Calculated properties

formula & space group & system & method & remark & result \\
\hline
Pd2InAl & P4/mmm & - & HISS & - & theoretical band gap 0.00 eV \\
LaTaN2O & Pmc21 & Ca substituting for La (8-fold site), 1 in 8 & MACE-MPA-0+D3(BJ) (machine-learned potential) & doubtful & substitution energy 1.52 eV \\
tetragonal ordered Ba0.5Sr0.5AgTeF & P4mm, #99 & Ca(Sr), sublattice concentration 1/4 & PET-OMat-S (machine-learned potential) & - & substitution energy 0.41 eV \\
monoclinic ordered Cd0.375Hg0.625Te & Cm, #8 & neutral Va(Te) (site 5 of 8), pure-element reservoirs, 32-atom supercell & r²SCAN+SOC & doubtful: it includes the strain energy of another functional's geometry & defect formation energy 1.99 eV \\
Ba3NiN2O & P4/mmm & As substituting for O, 1 in 4 & PBEsol+DMFT & - & largest lasting moment of a d shell in the paramagnet 0.430 μB; largest instantaneous moment of a d shell 1.094 μB \\
orthorhombic FePd6Au5(010) slab & Cmmm, #65 & 17.9 Å thick & DFT-HSE06 & doubtful: it includes the strain energy of another functional's geometry & surface energy 1.21 J/m2 \\
ZnWN2 & P63mc & Bi substituting for W, 1 in 8 & DFT-r2SCAN & - & density of states within about 0.4 eV of the Fermi level 0.148 states/eV per atom \\
triclinic Mg2HfGa5 & P-1, #2 & - & DFT-r2SCAN & doubtful & density of states within about 0.4 eV of the Fermi level 0.333 states/eV per atom \\
LaHI2 & - & sheet & HSEsol & - & ionization energy 7.06 eV \\
Zr6CN2 & P-31m & - & DFT-PBEsol & - & density of states within about 0.4 eV of the Fermi level 0.830 states/eV per atom \\
monoclinic ordered Sc0.625In0.25Ga0.125N & Cm, #8 & neutral Va(In) (site 2 of 2), pure-element reservoirs, 32-atom supercell & DFT-PBEsol & doubtful & defect formation energy 5.22 eV \\
LiNbO3-type NiTiO3 & - & As(O), sublattice concentration 1/24 & DFT-r2SCAN & not the ground state & theoretical widest gap near the Fermi level 0.682 eV; theoretical gap between filled and empty levels 0.682 eV \\
Ni2Cu & C2/c & (010) surface, 8.6 Å film & DFT-PBEsol & - & density of states within about 0.2 eV of the Fermi level 1.582 states/eV per atom; spin polarisation near the Fermi level -73.73 %; largest spin moment on one atom 0.574 μB \\
orthorhombic BeSiN2 & - & S(N) (site 2 of 2), sublattice concentration 1/32 & DFT-HSE06 & - & theoretical widest gap near the Fermi level 3.815 eV; theoretical gap between filled and empty levels 2.057 eV; net spin moment of the cell 1 μB; largest spin moment on one atom 0.100 μB \\
monoclinic Cu2Ag3 & C2/m, #12 & - & GAM & doubtful: the k-mesh, or the interpolation on it, may be too coarse & density of states within about 0.4 eV of the Fermi level 0.275 states/eV per atom \\
trigonal RbCoO6I & P312, #149 & neutral H(i), 27-atom simulation cell & DFT-PBEsol & - & density of states within about 0.4 eV of the Fermi level 0.388 states/eV per atom; spin polarisation near the Fermi level -61.12 %; net spin moment of the cell 2 μB; largest spin moment on one atom 0.531 μB \\